4H-SiC in P63mc, Al on Si's site next to a vacancy of C, on the hexagonal site of C and the quasi-cubic site of Si, net spin 0 μB at charge +1 and 1 μB at charge 0, in a metastable form at charge +1 by HISS (remark: such values missed their lab check) → relaxation energy (charge +1, from the geometry of charge 0) 0.53 eV, Huang Rhys factor (charge +1, from the geometry of charge 0) 11, effective phonon energy (charge +1, along the +1/0 configuration coordinate) 45 meV, relaxation energy (charge 0, from the geometry of charge +1) 0.47 eV, Huang Rhys factor (charge 0, from the geometry of charge +1) 9.6, effective phonon energy (charge 0, along the +1/0 configuration coordinate) 43 meV
bixbyite In2O3 in Ia-3, Zn on In's site next to a vacancy of In, on the In site with 6 O neighbours at a mean 2.18 Å and the In site with 6 O neighbours at a mean 2.19 Å, net spin 4 μB at charge +2 and 3 μB at charge +1 by HISS (remark: the same atoms are lower as another defect; the spin is unsure; such values missed their lab check) → relaxation energy (charge +2, from the geometry of charge +1) 1.17 eV, Huang Rhys factor (charge +2, from the geometry of charge +1) 37, effective phonon energy (charge +2, along the +2/+1 configuration coordinate) 28 meV, relaxation energy (charge +1, from the geometry of charge +2) 1.25 eV, Huang Rhys factor (charge +1, from the geometry of charge +2) 36, effective phonon energy (charge +1, along the +2/+1 configuration coordinate) 31 meV
β-silicon nitride, C-vacancy pair (C_Si–V_N), 3-fold Si-coordinated N site, mean distance 1.74 Å, total magnetic moment 1 μB for q = 0 and 0 μB for q = -1, metastable configuration for q = 0 by r²SCAN (remark: such values missed their lab check) → relaxation energy (charge 0, from the geometry of charge -1) 1.13 eV, Huang Rhys factor (charge 0, from the geometry of charge -1) 15, effective phonon energy (charge 0, along the 0/-1 configuration coordinate) 66 meV, relaxation energy (charge -1, from the geometry of charge 0) 1.01 eV, Huang Rhys factor (charge -1, from the geometry of charge 0) 13, effective phonon energy (charge -1, along the 0/-1 configuration coordinate) 73 meV
w-aluminum nitride, Al self-interstitial (Al_i), net magnetization 0 μB (q = +1), 1 μB (q = 0) by HISS (remark: such values missed their lab check) → relaxation energy (charge +1, from the geometry of charge 0) 1.08 eV, Huang Rhys factor (charge +1, from the geometry of charge 0) 26, effective phonon energy (charge +1, along the +1/0 configuration coordinate) 36 meV, relaxation energy (charge 0, from the geometry of charge +1) 1.03 eV, Huang Rhys factor (charge 0, from the geometry of charge +1) 22, effective phonon energy (charge 0, along the +1/0 configuration coordinate) 40 meV
alpha-quartz silica, C-Ge pair (C_Si–Ge_Si), net magnetization 1 μB (q = +1), 0 μB (q = 0) by HISS (remark: from an extrapolated curve; such values missed their lab check) → relaxation energy (charge +1, from the geometry of charge 0) 2.69 eV
wurtzite GaN in P63mc, Ca on Ga's site next to P on N's site, net spin 0 μB at charge +3 and 1 μB at charge +2, in a metastable form at charge +3 by DD-r2SCAN (remark: it has rearranged away from the named sites; one charge is never the lowest (negative U); the same atoms are lower as another defect; such values missed their lab check) → relaxation energy (charge +3, from the geometry of charge +2) 0.52 eV, Huang Rhys factor (charge +3, from the geometry of charge +2) 15, effective phonon energy (charge +3, along the +3/+2 configuration coordinate) 29 meV, relaxation energy (charge +2, from the geometry of charge +3) 0.59 eV, Huang Rhys factor (charge +2, from the geometry of charge +3) 17, effective phonon energy (charge +2, along the +3/+2 configuration coordinate) 29 meV
rutile (titanium dioxide), Pt at the Ti position (Pt_Ti), net magnetization 1 μB (q = +1), 0 μB (q = 0) by r²SCAN (remark: depends on the cell's size; from an extrapolated curve; such values missed their lab check) → relaxation energy (charge +1, from the geometry of charge 0) 0.51 eV, Huang Rhys factor (charge +1, from the geometry of charge 0) 12
wurtzite zinc oxide, Ga-vacancy pair (Ga_Zn–V_O), net spin moment: 0 μB for charge +3, 1 μB for charge +2, metastable defect configuration for charge +2 by HISS (remark: one charge is never the lowest (negative U); the pair isn't bound at some charges; from an extrapolated curve; such values missed their lab check) → relaxation energy (charge +2, from the geometry of charge +3) 1.09 eV, Huang Rhys factor (charge +2, from the geometry of charge +3) 55